| compound | case | theory | Sb-C distance (center to ligand) [Å] | Sb-N distance [Å] | C-Sb-C angle [degrees] | C-Sb-N angle [degrees] |
|---|---|---|---|---|---|---|
| gaseous SbMe2(NEt2)⁺ | doublet, cation of: (diethylamido)dimethylantimony | ωB97X-D3(BJ) | 2.123 | 2.111 | 97 | 94 |